Calculated properties

r2SCAN run on Ca2Pd3 intermetallic (space group P4/mbm, no. 127), (100) surface plane, 7.0 Å slab finished: surface energy per unit area = 1.03 J/m^2
MACE-MPA-0 (machine-learned potential) run on ZrInSb2 (zirconium indium antimonide) (space group Amm2, no. 38), (010) surface plane, 4.0 Å slab finished: surface energy per unit area = 0.60 J/m^2
mBEEF run on Y2Pt6Si (space group R-3m), (0001) surface, 11.5 Å film (remark: doubtful: it includes the strain energy of another functional's geometry) finished: surface energy per unit area = 0.91 J/m^2
vdW-DF3-opt1 run on Mg2PdAu6 intermetallic (space group C2/m, no. 12), (010) surface plane, 5.9 Å slab (remark: doubtful: it includes the strain energy of another functional's geometry) finished: surface energy per unit area = 1.38 J/m^2
LDA run on YFePdSi2 (yttrium iron palladium silicide) (space group I-4m2, no. 119), (100) surface plane, 11.8 Å slab (remark: doubtful: it includes the strain energy of another functional's geometry) finished: surface energy per unit area = 2.30 J/m^2
optB88-vdW run on ScVSb (scandium vanadium antimonide) (space group Pnma, no. 62), (001) surface plane, 12.6 Å slab (remark: doubtful: it includes the strain energy of another functional's geometry) finished: surface energy per unit area = 1.70 J/m^2
MS-B86bl run on MgTiZn intermetallic (space group P4/nmm, no. 129), (100) surface plane, 7.9 Å slab (remark: doubtful: it includes the strain energy of another functional's geometry) finished: surface energy per unit area = 1.37 J/m^2
PBEsol run on NiAgCu2 intermetallic (space group R-3m, no. 166), (11-20) surface plane, 6.6 Å slab finished: surface energy per unit area = 1.61 J/m^2
r2SCAN run on KTlS (potassium thallium sulfide) (space group P21/m, no. 11), (100) surface plane, 22.2 Å slab finished: surface energy per unit area = 0.20 J/m^2
HSE06 run on Sc5ZrAu4 intermetallic (space group P4/mmm, no. 123), (110) surface plane, 9.4 Å slab (remark: doubtful: it includes the strain energy of another functional's geometry) finished: surface energy per unit area = 1.21 J/m^2
r2SCAN run on Ba3Cu2Si4 (barium copper silicide) (space group C2/m, no. 12), (001) surface plane, 8.7 Å slab finished: surface energy per unit area = 0.89 J/m^2
r2SCAN run on ZnSe (zinc selenide) (space group R3m, no. 160), (11-20) surface plane, 8.0 Å slab finished: surface energy per unit area = 0.39 J/m^2 [experiment: ZnSe (F-43m): surface energy 0.6 J/m² ((110) face, fracture energy, fracture experiments)]
optPBE-vdW run on YZn2Sn2 (space group Cmcm), (001) surface, 8.6 Å film (remark: doubtful: it includes the strain energy of another functional's geometry) finished: surface energy per unit area = 0.84 J/m^2
HSE06 run on KInTe2 (potassium indium telluride) (space group I4/mcm, no. 140), (100) surface plane, 8.6 Å slab finished: surface energy per unit area = 0.14 J/m^2
PBEsol run on Ti3NSe (space group Cmcm), (110) surface, 6.1 Å film finished: surface energy per unit area = 1.86 J/m^2
PET-OMat-S (machine-learned potential) run on Mg3BN3 (space group P4/mmm), (110) surface, 8.7 Å film finished: surface energy per unit area = 0.67 J/m^2